Mo5Ag2 (space group I4/mmm)
functional: GGA-PBEsol
electronic density of states near the Fermi level (within about 0.4 eV): 0.800 states/eV per atom
G$_{VRH}$: 58.31 GPa
VRH Young's modulus: 158.6 GPa
elastic constant C$_{11}$: 319.4 GPa
elastic constant C$_{12}$: 150.7 GPa
elastic constant C$_{13}$: 183.0 GPa

Ba3Se2Po (space group P-3m1), (11-20) surface, 9.5 Å film
functional: HISS+SOC
calculated energy gap: 2.1 eV

TiSn$_{3}$S$_{4}$Se$_{4}$ (space group C2, No. 5), P$_{\mathrm{Se}}$ (site 1 of 2), 1-in-8 replacement
functional: DFT-LDA
calculated highest occupied to lowest unoccupied eigenvalue gap: 0.000 eV

SnGe$_{6}$Se$_{5}$Te$_{2}$ (space group Imm2, No. 44)
functional: GW (G0W0 from r2SCAN)
remark: doubtful
calculated energy gap: 0.2 eV

Sc$_{4}$Cu$_{4}$Al$_{4}$In$_{3}$Sn (space group Immm, No. 71)
functional: r²SCAN
V/N: 18 Å³ per atom

Co$_{2}$Ni$_{3}$As$_{2}$, thin (010)-oriented layer, thickness t ≈ 11 Å (ordered-cell indices)
functional: GGA-PBEsol
net magnetization: 0.3 μB/atom

Pt5Se8Te2 (space group P-3m1), neutral Se vacancy (site 4 of 4), 45-atom cell
functional: rVV10
electronic density of states near the Fermi level (within about 0.4 eV): 0.372 states/eV per atom

L12 Fe$_{3}$Pt (space group Pm$\bar{3}$m, No. 221), In$_{\mathrm{Pt}}$, 1-in-8 replacement
functional: GGA-PBEsol
electronic density of states near the Fermi level (within about 0.4 eV): 1.214 states/eV per atom
spin polarisation near the Fermi level: -25.99 %
largest on-site spin moment: 2.583 μB

HfCoNiGa (space group F$\bar{4}$3m, No. 216), Ge$_{\mathrm{Ga}}$, 1-in-8 replacement
functional: r²SCAN
remark: doubtful
M$_{tot}$ per cell: 16.42 μB

Y$_{3}$Ru$_{2}$Au (space group P4/mmm, No. 123), Cd$_{\mathrm{Au}}$, 1-in-4 replacement
functional: HSE
remark: doubtful: it includes the strain energy of another functional's geometry
substitutional energy: 1.0 eV

Ta$_{8}$W(100) (space group I4/mmm, No. 139), 19.6-Å-thick slab
functional: r²SCAN
calculated energy gap: 0.0 eV

delafossite silver indium oxide, Sb$_{\mathrm{In}}$, 7.69% Sb doping
functional: r²SCAN
lattice constant a: 3.284 Å
unit-cell parameter c: 19.14 Å
⟨d⟩ from the doped site to its 6 NNs: 2.050 Å
relative change in volume per atom: 0.954 %